Calculated properties

HSE06 gives Ge_Al in ordered AlSb₀.₇₅As₀.₂₅ [No. 215] (ordered alloy) a nearest-neighbour Ge–Sb distance, charge state -1 of 2.73 Å and a Ge off-site displacement, q = -1 of 0.09 Å.
rev-vdW-DF2 gives atomic N adsorbed on Co(0001), with a full layer of H in fcc hollows (coverage 1.19 per nm²) (remark: at best metastable, as a reacted form is lower in r2SCAN+rVV10) a shortest N(adsorbate)-Co(surface) bond length of 1.77 Å.
r²SCAN predicts that an O atom (bonded to 2 Ga and 1 Zn; 3.86 Å from the defect) at an O vacancy (charge 0; the missing O was bonded to 2 Ga and 1 Zn; nearest metals Ga at 1.7 Å, Ga at 1.7 Å, Zn at 2.8 Å, Ga at 3.2 Å and Ga at 3.3 Å) in amorphous multicomponent oxide with In, Ga and Zn cations in a mole ratio of 1:3:2 (remark: such values missed their lab check; a learned potential made the glass) has a ¹⁷O quadrupole coupling constant (C_Q) of 4.04 MHz and an electric field gradient asymmetry parameter of 0.32.
r²SCAN predicts that an O atom (bonded to 1 In and 2 Ga at 1.83 to 2.17 Å) in amorphous multicomponent oxide with In, Ga and Zn cations in a mole ratio of 1:2:1 (undefected host, quenched structure no. 7) (remark: such values missed their lab check; a learned potential made the glass) has a ¹⁷O quadrupole coupling constant (C_Q) of 5.73 MHz and an electric field gradient asymmetry parameter of 0.47.
r²SCAN gives C_O in A-La₂O₃ (overall spin moment 1 μB when the defect charge is +5, 0 μB when it is +4, metastable arrangement when it is +5) (remark: it has rearranged away from the named sites; one charge is never the lowest (negative U); an unsure charge correction; one charge would lose its carrier to a band; from an extrapolated curve; such barriers missed their lab check, and real ones can be far lower) an electron capture barrier Eb (classical, CCD, initial charge state q = +5) of 1.31 eV and a non-radiative electron-capture barrier by Marcus theory, starting from charge state +5 of 1.75 eV.
RPBE on rescaled r2SCAN geometries predicts that OsAl [No. 221] (remark: not checked against measurements) has a bulk ballistic conductance per unit area along [001] at 300 K of 1.23 ×10¹⁵ S/m².
optB88-vdW//rev-vdW-DF2 gives the reaction Mo((CH3)3CN)2Cl2* → Mo((CH3)3CN)2Cl* + Cl* on Mo(110) precovered with 5.7 CH3 per nm² (1.75 nm² surface supercell) (remark: the same calculation in rev-vdW-DF2 missed its lab check on clean surfaces' barriers; the saddle has no imaginary mode on a rigid slab) an Ea,app (from the gas-phase reactant) of -2.58 eV.
HSE06 gives the N_O–Sc_Zr complex in baddeleyite (ZrO₂) (charge -1, spin 1/2, on the O site with 4 Zr at a mean 2.21 Å, about C1 symmetry, nucleus: O with 4 Zr at 2.14 to 2.32 Å, 2.63 Å from the atom with the most spin) (remark: this charge is never the stable one) a principal component of A(¹⁷O) with the smallest absolute value of -5.95 MHz, a ¹⁷O HFC principal value Aii (second largest in magnitude) of -6.01 MHz, a principal component of A(¹⁷O) with the largest absolute value of -18.7 MHz and a core spin-polarisation contribution to A_iso(¹⁷O) of 3.22 MHz.
r2SCAN+rVV10 predicts that the band of the bend of CH bonded to two C (the 6th highest in wavenumber of 9 such; one mode per cell) at the reacting site after the step Si-H* + SiPh(OMe)3 → Si-SiPh(OMe)2* + MeOH on Si(100)-(2×1), with one H on each dimer atom (1.2 nm² cell) (remark: the product may have lower forms) has an ω_harm of 939 cm-1 and a harmonic wavenumber after deuteration (H → D) of 767 cm-1.
HSE06 on r2SCAN geometries predicts that an O atom (bonded to 1 Ga and 3 Zn; 3.04 Å from the defect) at an O vacancy with one H 2.1 Å away (charge -1; as H on metal; the missing O was bonded to 1 Ga and 2 Zn; the metals nearest to the vacant site are Ga at 1.4 Å, Zn at 1.7 Å, Zn at 1.7 Å, Zn at 2.9 Å and Ga at 3.2 Å) in gallium zinc oxide (amorphous, 1 Ga per 5 Zn) (remark: such values missed their lab check; a learned potential made the glass; metals trap two of the electrons, and in HSE06 such forms are almost never as stable as charge +1; the sign means little, as η is near 1) has a ¹⁷O quadrupole coupling constant (C_Q) of -1.31 MHz.
HSE06 gives V_In near the interface of coherently strained In₀.₅Ga₀.₅As on InP(001) (depth 3.7 Å in InP from interface 1, 4 P nearest neighbours) (remark: one site in one model; a metastable level; the defect moves or rebonds away from this site; not converged with the cell's size; this method missed its lab check; includes rebonding) a defect level above the In₀.₅Ga₀.₅As VBM for a change of charge from -2 to -1 with atoms frozen in the initial-state geometry of -0.02 eV, a relaxation energy after the vertical transition from charge -2 to -1 of 0.49 eV and a mass-weighted structural difference between the equilibrium geometries in charge states -1 and -2 of 24.3 amu^½ Å.
ωB97M-V//r2SCAN+rVV10 gives SiMe3(NMe2) adsorbed on Ge(111), with one H on each top Ge atom (non-dissociative adsorption, θ = 0.80 nm⁻²) (remark: not checked against measurements) an Ead (negative values indicate attraction to the surface) of -0.47 eV.
PBEsol gives the band of the rock of CH3 bonded to C (mixed with the rock of CH2 bonded to C and O; the 3rd highest in wavenumber of 3 such; 3 modes per cell) at the reacting site after the step O-H* + Hf(OEt)4 → O-Hf(OEt)3* + EtOH on hydroxylated (101) face of α-cristobalite SiO₂ with 4.9 OH nm⁻² present as single silanols (1.6 nm² supercell) (remark: not checked against measurements; the product may have lower forms) an integrated IR absorption intensity per cell, polarised along the surface normal of 0.5 km/mol.
r2SCAN+rVV10 predicts that ferroelectric orthorhombic (Pca2_1) Hf₀.₅Zr₀.₅O₂(001) sandwiched between short-circuited Si-terminated CoSi₂(001) electrodes (8 cation planes thick, ordered alloy, fluorite-type CoSi2 strained to fit the film, abrupt single-domain model, polarization counted from cubic fluorite, with 1/2 N added for each outermost cation at its top interface, polarized away from the top interface, at the interface that the polarization points away from) (remark: not checked against measurements; the electrode is strained by up to 5.1%) has a distance between the film's outermost cation plane and the first electrode plane of 2.98 Å, a first-layer buckling of the electrode of 0.23 Å, a net Bader charge on the half of the electrode adjacent to the interface of 12.19 e/nm², a mean QTAIM charge of the outermost N atoms in the film of -2.17 e, a mean QTAIM charge of the outermost O atoms in the film of -1.48 e and a signed distance from the film's outermost cation plane to its outermost nitrogen atom (outward positive) of 2.12 Å.
r²SCAN gives an In atom (bonded to 5 O at 2.04 to 2.23 Å) (the lower in coupling of 2 such) in indium zinc oxide (amorphous, 5 In per 1 Zn) (undefected host, quenched structure no. 5) (remark: such values missed their lab check, which had only other elements; a learned potential made the glass) a ¹¹⁵In C_Q of 63 MHz and an electric field gradient asymmetry parameter of 0.64.
G0W0@ωB97X-D3(BJ)//ωB97X-D3(BJ) predicts that gaseous Ge(SMe)4 (name: tetrakis(methanethiolato)germane) has a binding energy of occupied level 7, counted from the highest, with levels of like energy grouped of 13.6 eV, a binding energy of occupied level 8, counted from the highest, with levels of like energy grouped of 14.3 eV, a binding energy of occupied level 9, counted from the highest, with levels of like energy grouped of 14.7 eV, a binding energy of occupied level 10, counted from the highest, with levels of like energy grouped of 15.0 eV, a binding energy of occupied level 11, counted from the highest, with levels of like energy grouped of 15.3 eV and a binding energy of occupied level 12, counted from the highest, with levels of like energy grouped of 16.4 eV.
r2SCAN+rVV10 gives the reaction Si-O + HBr → Si-Br + H-O of one molecule with one Si-O bond in H-containing amorphous SiOCN (11 at.% H, simulated as Si₄₀O₄₀N₁₈C₁₀H₁₄) (attack on one representative Si center with 2 O, 1 N and 1 C neighbors, breaking its 1.61 Å bond to the O that bridges 2 Si at 152°) (remark: this method missed its lab check on reaction energies; the glass is a bond-switching model; the attacked bond doesn't fully break) an energy of reaction from the separated gas molecule and glass, negative when energetically favored of 1.42 eV.
LAK on r2SCAN+rVV10 geometries gives HfS₂ (P-3m1) with 2.08% of the Hf sites occupied by Re (3.1×10²⁰ cm⁻³) (bulk layered material, ordered neutral dopants, lattice constants fixed at pristine r2SCAN+rVV10 values, SOC neglected) (remark: not checked against measurements) a conduction band velocity renormalization v/v_undoped at the nominal Fermi level for one electron per dopant (corrected for Brillouin-zone folding) of 0.95, a Bloch spectral weight of the unfolded CB where EF would lie if each dopant donated one electron of 73 %, a Re-projected weight of the conduction band at the EF expected for one electron per dopant of 13 % and a projected weight of the undoped conduction band on the atom to be replaced, at the level one electron per dopant would reach of 1.7 %.
transition-state theory on RPBE with PBEsol's prefactor gives a single Zn adatom at a type-A step edge (square microfacet) of Ru(0001) (remark: the same calculation in r2SCAN+rVV10 missed its lab check on barriers; only a scale, as the barrier is under 3 kT) a Γ_hop per path for step descent at 100 °C of 9.5e+10 s⁻¹, a Γ_hop per path for step descent at 250 °C of 2.2e+11 s⁻¹ and a Γ_hop per path for step descent at 400 °C of 3.6e+11 s⁻¹.
HSE06 on r2SCAN geometries gives an O atom (bonded to 2 In and 1 Ga at 1.87 to 2.16 Å) (the higher in coupling of 2 such) in amorphous multicomponent oxide with In, Ga and Zn cations in a mole ratio of 3:1:1 (undefected host, quenched structure no. 6) (remark: such values missed their lab check; a learned potential made the glass) a ¹⁷O quadrupole coupling constant (C_Q) of 5.49 MHz.
HSE06 on r2SCAN geometries gives an O atom (bonded to 4 Zn; 3.71 Å from the defect) at an O vacancy holding two H (charge +2; as one H on metal and a hydroxyl; the missing O was bonded to 2 In and 1 Zn; nearest metals Zn at 1.9 Å, In at 2.0 Å, In at 2.0 Å, In at 3.2 Å and Zn at 3.9 Å) in indium zinc oxide (amorphous, 1 In per 2 Zn) (remark: such values missed their lab check; a learned potential made the glass) a ¹⁷O quadrupole coupling constant (C_Q) of 2.27 MHz.
a mean-field microkinetic model on RPBE//rev-vdW-DF2 (worse than guessing on published processes) predicts that thermal atomic layer deposition of W on W(110) from WBr₅ and HCHO, with WBr₅ dosed first (doses: 10 Pa for 2 s then 100 Pa for 10 s, with 5 s purges) (remark: this model missed its lab check; saturation is unsure, as dense layers rebuild the surface; no growth of W, with solid C favoured; that may be false, as this functional puts deposition too far uphill) has a net number of W atoms deposited per unit area per cycle at 100 °C of 0.00 atoms/nm², a net number of W atoms deposited per unit area per cycle at 200 °C of 0.00 atoms/nm² and a net number of W atoms deposited per unit area per cycle at 300 °C of 0.00 atoms/nm².
PBEsol on HSE06 geometries gives the V_O–V_Y complex in cubic Y₂O₃ [No. 206] (charge -2, spin 1/2, on the Y site with 6 O at a mean 2.28 Å, about C1 symmetry, nucleus: Y with 5 O at 2.22 to 2.30 Å, 4.2 Å from the atom with the most spin) (remark: hardly checked against measurements for such a metal; the orbital term is left out, and may be large; the isotropic part lacks core polarization) an A_iso(⁸⁹Y) of -85.9 MHz and an Y-89 axial HFCC b (A∥ = a_iso + 2b) of -6.39 MHz.
LDA gives layered hexagonal (held flat) AlN with Ca on 8.33% of the cation sites and Ti on 8.33% of the cation sites (clamped to the wurtzite phase's (0001) plane at 0% biaxial strain, one quasi-random Al40Ca4Ti4N48 cell) (remark: not checked against measurements) a relative energy (wurtzite film = 0) of 323.6 meV per formula unit.